Simulation summary

amorphous In-Zn oxide (In:Zn = 1:1), In atom (bonded to 6 O; 3.90 Å from the defect) at an O vacancy holding one H (charge -1; as H on metal; the missing O was bonded to 4 In; nearest metals In at 1.9 Å, In at 2.1 Å, In at 2.3 Å, In at 2.6 Å and Zn at 3.1 Å) by r²SCAN (remark: such values missed their lab check, which had only other elements; a learned potential made the glass; it may ionize in a larger cell; metals trap two of the electrons, and in HSE06 such forms are almost never as stable as charge +1; the sign means little, as η is near 1) => C_Q(¹¹⁵In) 145 MHz, EFG asymmetry parameter η 0.93
am-InGaZnO4, In atom (bonded to 5 O; 3.46 Å from the defect) at an O vacancy (charge +2; the missing O was bonded to 2 Ga and 1 Zn; nearest metals Ga at 2.3 Å, Zn at 2.4 Å, Ga at 2.4 Å, Ga at 3.1 Å and In at 3.5 Å) by HSE06 on r2SCAN geometries (remark: such values missed their lab check, which had only other elements; a learned potential made the glass) => C_Q(¹¹⁵In) 166 MHz
non-crystalline In-Ga oxide of metal composition In:Ga = 3:1, In atom (bonded to 5 O at 2.06 to 2.28 Å), defect-free quenched configuration #3 by r2SCAN with semicore states (remark: such values missed their lab check, which had only other elements; a learned potential made the glass) => C_Q(¹¹⁵In) -251 MHz
amorphous In-Ga-Zn oxide (In:Ga:Zn = 1:2:1), In atom (bonded to 5 O at 2.05 to 2.15 Å), defect-free, quenched sample 1 by r²SCAN (remark: such values missed their lab check, which had only other elements; a learned potential made the glass) => C_Q(¹¹⁵In) 75 MHz, EFG asymmetry parameter η 0.65
amorphous In-Ga-Zn-O (In:Ga:Zn = 4:1:1), In atom (bonded to 5 O; 3.92 Å from the defect) at an O vacancy (charge +2; the missing O was bonded to 2 In and 1 Ga; nearest metals In at 2.1 Å, In at 2.2 Å, Ga at 2.2 Å, In at 3.2 Å and In at 3.9 Å) by r²SCAN (remark: such values missed their lab check, which had only other elements; a learned potential made the glass) => C_Q(¹¹⁵In) 247 MHz, EFG asymmetry parameter η 0.60
am-In2O3, In atom (bonded to 6 O at 2.11 to 2.48 Å), defect-free quenched configuration #2 by r2SCAN with semicore states (remark: such values missed their lab check, which had only other elements; a learned potential made the glass) => C_Q(¹¹⁵In) 296 MHz
amorphous In-Ga-Zn-O (In:Ga:Zn = 5:1:6), In atom (bonded to 6 O at 2.10 to 2.25 Å), defect-free quenched configuration #2 by HSE06 on r2SCAN geometries (remark: such values missed their lab check, which had only other elements; a learned potential made the glass) => C_Q(¹¹⁵In) 163 MHz
non-crystalline In-Ga oxide of metal composition In:Ga = 1:5, In atom (bonded to 5 O; to 6 O without the defect; 3.24 Å from the defect) at interstitial H (charge +1; as a hydroxyl; nearest metals Ga at 2.3 Å, Ga at 2.4 Å, Ga at 2.5 Å, In at 3.1 Å and In at 3.2 Å) by HSE06 on r2SCAN geometries (remark: such values missed their lab check, which had only other elements; a learned potential made the glass) => C_Q(¹¹⁵In) 344 MHz